DFT results

formula; symmetry; case; method; remark; result
Ir; No. 225; one sulfur atom captured by a single vacancy; PBEsol on rescaled r2SCAN geometries; "not checked against measurements; the small cell strains the interstitial, raising its energy"; "log₁₀(N_vac/N_host) for a trapped S fraction of 0.5 at T = 100 °C -64.2; log₁₀(N_vac/N_host) for a trapped S fraction of 0.5 at T = 400 °C -36.3; log₁₀(N_vac/N_host) for a trapped S fraction of 0.5 at T = 800 °C -23.4"
BaSb3; No. 12; structure relaxed with r2SCAN, axes chosen so that a > b > c; LAK; "without dispersion, so weakly bound layers or chains may lie too far apart; its Fermi surface is small, so slight doping could change this greatly"; average Fermi velocity 5.16 ×10⁵ m/s
benzaldehyde adsorbed on bare TiN(100); -; intact molecule, surface coverage 0.86 nm^-2; r2SCAN+rVV10; -; "adsorbate charge state from Bader charge analysis (net charge, electron gain negative) -1.15 e; ΔΦ 0.57 eV"
SiC; No. 186; 4H, tensile loading ∥ [0001], uniaxial stress state; r²SCAN; -; "lateral strain normal to both the tensile axis and [2-1-10] at 1% elongation -0.1 %; lateral strain normal to both the tensile axis and [2-1-10] at 2.5% elongation -0.2 %; lateral strain normal to both the tensile axis and [2-1-10] at 5% elongation -0.3 %; lateral strain normal to both the tensile axis and [2-1-10] at 7.5% elongation -0.4 %; lateral strain normal to both the tensile axis and [2-1-10] at 10% elongation -0.4 %; lateral strain normal to both the tensile axis and [2-1-10] at 12.5% elongation -0.4 %"
bare rutile TiO2(110); -; reaction Hf(NMe2)4 → Hf(NMe2)3* + NMe2* (dissociative adsorption), cell cross-section 1.15 nm² parallel to the surface; RPBE//r2SCAN+rVV10; "not checked against measurements; sensitive to the slab's thickness"; "reaction energy ΔE, separated reactants → product -0.23 eV; reaction energy for the lowest-energy site found, from separated reactants to product -0.09 eV"
Mo(NH3)Br2* → Mo(NH2)Br2* + H* on the Mo/N-terminated β-Mo2N(001) surface; -; -; harmonic transition-state theory on rev-vdW-DF2; "this method missed its lab check on barriers; the barrier may be too low, as DFT didn't follow the whole path"; "log₁₀ of the forward rate constant kf (s⁻¹) at 200 °C 2.8; log₁₀ of the forward rate constant kf (s⁻¹) at 300 °C 4.5; log₁₀ of the forward rate constant kf (s⁻¹) at 400 °C 5.7; log10(k_rev/s⁻¹) at 300 °C, per site at unit coverages 0.8"
gaseous MoCl6; -; name: molybdenum hexachloride; B2GP-PLYP-D3(BJ)//ωB97X-D3(BJ); "not checked against measurements; spin-contaminated"; VIE 11.04 eV
the gas-phase dissociative electron attachment e⁻ + Ta(NtBu)(NEt2)3 → Ta(NEt2)3 + NtBu⁻; -; -; ωB97M-V//ωB97X-D3(BJ); not checked against measurements; 0 K thermochemical threshold energy 5.94 eV
amorphous InZnO_x (In/Zn = 1/3); -; Zn atom (bonded to 4 O at 1.90 to 2.10 Å), melt-quench model no. 3, without defects; HSE06 on r2SCAN geometries; "such values missed their lab check; a learned potential made the glass; the sign means little, as η is near 1"; ⁶⁷Zn quadrupolar coupling constant C_Q -19.2 MHz
cubic diamond (C); -; interstitial Zn atom, q = +2; HSE06 (partly with r2SCAN force constants) + T-matrix; "not checked against measurements; from a small supercell, whose images affect the defect strongly"; ν_res for phonon scattering 5.0 THz
beta-Ga2O3; No. 12; Ga-site As, octahedral Ga site, neutral charge state, defect concentration 1 × 10²⁰ cm⁻³, directionally averaged; HSE06 (partly with r2SCAN force constants) + T-matrix and Boltzmann transport; the same calculation in r2SCAN missed its lab check; "phonon thermal conductivity at room temperature with the defect's mass mismatch but unchanged force constants 16.2 W/(m K); κL (300 K, defect IFC perturbation only) 14.6 W/(m K)"
AlB2-type ScB2; P6/mmm; (10-11) top surface, current along [-12-10], single crystal with fully diffuse surfaces; r2SCAN + a Boltzmann size-effect model; "not checked against measurements; its bulk resistivity comes from a calculation that missed its lab check"; "ρ(295 K) of a square wire, w = h = 5 nm 27.1 μΩ cm; ρ(295 K) of a square wire, w = h = 10 nm 17.5 μΩ cm; ρ(295 K) of a square wire, w = h = 20 nm 12.7 μΩ cm"
zinc-blende InP; F-43m; B migration by the vacancy mechanism, path: the lowest for long-range travel, on In's site, paired with a vacancy of In, charge -3; GGA-PBEsol; the same calculation in r2SCAN missed its lab check; "volume of migration, defined as +∂Em/∂p 15.6 Å3; rate of change of the diffusion barrier with equibiaxial tensile strain in the (001) plane, lowest value over orientations -78 meV/%; maximum ∂Em/∂ε_biax over orientations, (001) plane, tensile strain positive -35 meV/%; min. dE_m/dε over orientations (uniaxial stress ∥ [110], tensile ε > 0) -55 meV/%; highest change in migration barrier per unit tensile strain over all orientations, uniaxial stress along [110] 16 meV/%"
bixbyite In2O3; Ia-3; interstitial O, charge +1, spin 1/2, about C1 symmetry, nucleus: O with 1 O at 1.32 Å and 2 In at 2.18 to 2.32 Å, part of the defect and with the most spin; PBEsol on HSE06 geometries; -; "¹⁷O Fermi contact term -21.5 MHz; electron–nuclear dipolar coupling constant T for ¹⁷O (A∥ = A_iso + 2T) -81.1 MHz; eQV_zz/h at the ¹⁷O nucleus 12.7 MHz; atomic spin population (Voronoi partitioning) 0.472 electrons"
bilayer of H-WSTe (Te-W-S from the bottom) on MoSe2 with its upper layer shifted 5/12 of the cell's long diagonal from AbA AcA stacking; -; sites lettered from the bottom, anions in capitals, strained to a common lattice, AbA BaB is at 1/3; r2SCAN+rVV10; not checked against measurements; "total energy relative to the AbA BaB configuration 12.79 meV per unit cell; interlayer distance between facing atomic planes 3.491 Å; potential step ΔV (upper minus lower vacuum) -1325.5 mV"
TiSi2; No. 70; Ti-site Ni, axes labelled so that c > b > a; r²SCAN; -; "ΔV_rel, 192-site supercell -5.6 Å3; minimum interatomic distance between the defect atom and Si 2.49 Å; Bader charge of the Ni defect atom -0.16 e"
a-SiO2 with OH coverage of 4.1 nm⁻²; -; "N atom (in C8H18N2W; bonded to C and W; one of 2 alike) of the adsorbed product of the step O-H* + O-W(NtBu)2(NMe2)* → (O)2W(NtBu)2* + HNMe2 (earlier: W(NtBu)2(NMe2)2 binds at O-H and loses NMe2 as HNMe2), surface coverage 0.69 nm⁻²"; HSE06 ΔSCF on r2SCAN+rVV10 geometries; "not checked against measurements; one small patch, and a learned potential made the glass; the surface is metastable, as it has a lower form; the product may have lower forms"; core-level N 1s binding-energy shift (relative to N bonded to C and W in gaseous W(NtBu)2(NMe2)2) 0.89 eV
amorphous InGaO_x (In/Ga = 2/1); -; "O atom (bonded to 3 In and 1 Ga; 3.85 Å from the defect) at an O vacancy holding one H (charge +1; as H on metal; the missing O was bonded to 2 In and 1 Ga; nearest metals Ga at 1.9 Å, In at 2.0 Å, In at 2.1 Å, Ga at 3.4 Å and In at 3.6 Å)"; r²SCAN; "such values missed their lab check; a learned potential made the glass"; "nuclear quadrupole coupling constant C_Q of ¹⁷O -1.67 MHz; quadrupole asymmetry parameter η 0.38"
the gas-phase dissociative electron attachment e⁻ + Al(iPr)Cl → AlCl + iPr⁻; -; -; B2GP-PLYP-D3(BJ)//ωB97X-D3(BJ); not checked against measurements; 0 K thermochemical threshold energy 1.41 eV
conversion of PtCl2* + H* into PtCl* + HCl* on the Si-terminated PtSi(011) slab (bulk cell with b < a < c); -; -; harmonic transition-state theory on optB88-vdW//rev-vdW-DF2; "the same calculation in rev-vdW-DF2 missed its lab check on barriers; the saddle is only one stage's, and another may be higher; DFT didn't follow the whole path"; "log10 of the forward rate constant in site⁻¹ s⁻¹ at 200 °C and unit coverages -2.4; log10 of the forward rate constant in site⁻¹ s⁻¹ at 300 °C and unit coverages 0.4; log10 of the forward rate constant in site⁻¹ s⁻¹ at 400 °C and unit coverages 2.4; log10(k_rev/s⁻¹) at 300 °C, per site at unit coverages 10.5"
CH3CH(CH3)NC(CH3)NC(CH2)CH3* → CH3CH(CH3)NC(CH3)NC(CH2)CH2* + H* on Cu(111); -; -; r2SCAN+rVV10//rev-vdW-DF2; not checked against measurements; reaction energy relative to isolated adsorbed species, without coadsorbate interactions 0.13 eV
SiI2N(C(CH3)(NCH3))(CH3) adsorbed on Si-terminated IrSi(011) (axes b < a < c); -; -; r2SCAN+rVV10//rev-vdW-DF2; "the same calculation in rev-vdW-DF2 missed its lab check; some starts fell apart, so it may be short-lived"; E_f vs. CH4(g), NH3(g), SiH4(g), HI(g) and H2(g) -0.44 eV
gaseous Ga(allyl)2; -; name: bis(allyl)gallium; ωB97M-V//ωB97X-D3(BJ); not checked against measurements; "VIE 6.77 eV; adiabatic ionization energy 5.90 eV; EA_v 1.16 eV; electron affinity (adiabatic) 1.61 eV; VDE (anion) 1.88 eV"
monoclinic HfO2; -; O-site As, 3-coordinate O site, mean O–Hf bond length 2.08 Å, spin-only moments 1 μB (charge +2) and 0 μB (charge +1), charge +1 in a higher-lying local minimum; HISS; "it has rearranged away from the named sites; one charge is never the lowest (negative U); the host also self-traps holes; such values missed their lab check"; "vertical PL energy, valence band hole captured by the defect at q = +1 2.30 eV; Franck-Condon photoionization energy for hole release from charge +2 4.28 eV"